{"compound": "NbPtS2Se2", "space_group": "Pm", "system": "sheet, 5 layers", "method": "optB88-vdW", "density of states within about 0.2 eV of the Fermi level [states/eV per atom]": 0.537}
{"compound": "HfMoSi4", "space_group": "P4/mmm", "system": "(110) surface, 9.1 Å film", "method": "HSE06", "density of states within about 0.2 eV of the Fermi level [states/eV per atom]": 0.335}
{"compound": "cubic CrN", "system": "(001) facet, 4.1 Å thick layer", "method": "PBEsol+SOC", "remark": "not the ground state; doubtful", "density of states within about 0.2 eV of the Fermi level [states/eV per atom]": 1.151, "largest spin moment on one atom [μB]": 1.304}
{"compound": "TaW", "space_group": "P-1, No. 2", "system": "(100) facet, 10.5 Å thick layer", "method": "r2SCAN+rVV10", "density of states within about 0.2 eV of the Fermi level [states/eV per atom]": 0.924}
{"compound": "Rh3Co7", "space_group": "Amm2, No. 38", "method": "GGA-PBEsol", "density of states within about 0.2 eV of the Fermi level [states/eV per atom]": 1.131, "spin polarisation near the Fermi level [%]": -17.22, "shear modulus (Hill average) [GPa]": 117.2, "Young's modulus (Hill average) [GPa]": 302.0, "largest spin moment on one atom [μB]": 1.790, "Poisson's ratio (Hill average)": 0.288}
{"compound": "ScRu2Bi", "space_group": "Fm-3m, No. 225", "system": "(110) facet, 6.8 Å thick layer", "method": "HSE06", "density of states within about 0.2 eV of the Fermi level [states/eV per atom]": 0.540}
{"compound": "MgAg5Ga6", "space_group": "C2/m, No. 12", "system": "(010) facet, 4.4 Å thick layer", "method": "GGA-PBEsol", "remark": "doubtful", "density of states within about 0.2 eV of the Fermi level [states/eV per atom]": 0.522}
{"compound": "TiFeIrGa", "space_group": "F-43m, No. 216", "system": "(110) facet, 8.4 Å thick layer", "method": "GGA-PBEsol", "density of states within about 0.2 eV of the Fermi level [states/eV per atom]": 0.711, "spin polarisation near the Fermi level [%]": -51.92, "largest spin moment on one atom [μB]": 1.739}
{"compound": "MoRu3Si2", "system": "(110) thin film, about 8 Å thick, orientation given in the ordered crystal's axes, with nickel in place of the outermost ruthenium", "method": "r²SCAN", "density of states within about 0.2 eV of the Fermi level [states/eV per atom]": 0.380}
{"compound": "Pd2AgSb", "space_group": "Fm-3m", "system": "(110) surface, 9.1 Å film", "method": "mBEEF", "remark": "doubtful", "density of states within about 0.2 eV of the Fermi level [states/eV per atom]": 0.463}
{"compound": "LaYNiCu", "space_group": "F-43m, No. 216", "method": "HSE06", "density of states within about 0.2 eV of the Fermi level [states/eV per atom]": 0.594, "mean Fermi velocity [10⁵ m/s]": 5.216}
{"compound": "BaAuIn2Si", "space_group": "I4mm", "system": "(100) surface, 9.2 Å film", "method": "r2SCAN+SOC", "density of states within about 0.2 eV of the Fermi level [states/eV per atom]": 0.635}
{"compound": "NaO3", "space_group": "Imm2, No. 44", "method": "r²SCAN", "density of states within about 0.2 eV of the Fermi level [states/eV per atom]": 0.342, "mean Fermi velocity [10⁵ m/s]": 2.197}
{"compound": "YPdNiIn", "system": "(110) thin film, film thickness ~9 Å", "method": "GGA-PBEsol", "density of states within about 0.2 eV of the Fermi level [states/eV per atom]": 0.622}
{"compound": "AgCu9", "space_group": "P4/mmm, No. 123", "method": "HSE06", "density of states within about 0.2 eV of the Fermi level [states/eV per atom]": 0.234}
{"compound": "TiHf2NbC4", "space_group": "R3m, No. 160", "system": "(11-20) facet, 6.4 Å thick layer", "method": "HSEsol", "density of states within about 0.2 eV of the Fermi level [states/eV per atom]": 0.316}
{"compound": "Ta9Nb2", "space_group": "C2/m, No. 12", "system": "(100) facet, 7.7 Å thick layer", "method": "HSE06", "density of states within about 0.2 eV of the Fermi level [states/eV per atom]": 0.876}
{"compound": "NdNi2P2", "space_group": "I4/mmm, No. 139", "method": "MS-PBEl", "remark": "doubtful: the cell isn't fully relaxed", "density of states within about 0.2 eV of the Fermi level [states/eV per atom]": 0.386, "spin polarisation near the Fermi level [%]": 7.98, "largest spin moment on one atom [μB]": 2.747}
{"compound": "D03 Mg3Tb", "method": "PBEsol+SOC", "remark": "doubtful", "density of states within about 0.2 eV of the Fermi level [states/eV per atom]": 2.233}
{"compound": "NbCo", "space_group": "Pnma, No. 62", "system": "(010) facet, 4.0 Å thick layer", "method": "r²SCAN", "density of states within about 0.2 eV of the Fermi level [states/eV per atom]": 0.975}
{"compound": "MgLa2", "space_group": "Cmcm, No. 63", "method": "r2SCAN+SOC", "density of states within about 0.2 eV of the Fermi level [states/eV per atom]": 1.158}
{"compound": "CrFe3Ir4", "space_group": "I4/mmm, No. 139", "method": "LDA", "remark": "doubtful", "density of states within about 0.2 eV of the Fermi level [states/eV per atom]": 1.162, "spin polarisation near the Fermi level [%]": -14.41, "largest spin moment on one atom [μB]": 1.952}
{"compound": "YTiIr2Al", "space_group": "I-4m2, No. 119", "system": "(100) facet, 4.0 Å thick layer", "method": "r2SCAN+SOC", "remark": "doubtful", "density of states within about 0.2 eV of the Fermi level [states/eV per atom]": 0.721}
{"compound": "Sc5SiSe4", "space_group": "I4/m, No. 87", "system": "(100) facet, 4.3 Å thick layer", "method": "GGA-PBEsol", "density of states within about 0.2 eV of the Fermi level [states/eV per atom]": 0.578}
{"compound": "Ti2Co2Pd", "space_group": "P4/mbm, No. 127", "system": "(100) facet, 13.5 Å thick layer", "method": "r2SCAN+rVV10", "density of states within about 0.2 eV of the Fermi level [states/eV per atom]": 0.919}
{"compound": "InAl2C", "space_group": "P6_3/mmc, No. 194", "system": "(10-10) facet, 5.4 Å thick layer", "method": "GGA-PBEsol", "density of states within about 0.2 eV of the Fermi level [states/eV per atom]": 0.223}
{"compound": "AgAl", "space_group": "P4/nmm", "system": "(100) surface, 7.1 Å film", "method": "r²SCAN", "remark": "doubtful", "density of states within about 0.2 eV of the Fermi level [states/eV per atom]": 0.319}
{"compound": "MnIrCoAl", "space_group": "F-43m, No. 216", "system": "(110) facet, 4.1 Å thick layer", "method": "r²SCAN", "density of states within about 0.2 eV of the Fermi level [states/eV per atom]": 0.530, "largest spin moment on one atom [μB]": 4.192}
{"compound": "Ni3Ge", "space_group": "I4/mmm, No. 139", "system": "(100) facet, 7.2 Å thick layer", "method": "HSE06", "density of states within about 0.2 eV of the Fermi level [states/eV per atom]": 0.523}
{"compound": "SmTlS2", "space_group": "R-3m, No. 166", "method": "MGGAC", "density of states within about 0.2 eV of the Fermi level [states/eV per atom]": 1.204, "mean Fermi velocity [10⁵ m/s]": 0.879, "spin polarisation near the Fermi level [%]": 93.73, "largest spin moment on one atom [μB]": 4.999}
{"compound": "Pd2Te", "space_group": "I4/mmm", "method": "vdW-DF3-opt2", "density of states within about 0.2 eV of the Fermi level [states/eV per atom]": 0.477, "mean Fermi velocity [10⁵ m/s]": 7.620}
{"compound": "Pd13Sn2", "space_group": "P-1, No. 2", "system": "(010) facet, 11.9 Å thick layer", "method": "HSE06", "density of states within about 0.2 eV of the Fermi level [states/eV per atom]": 0.605}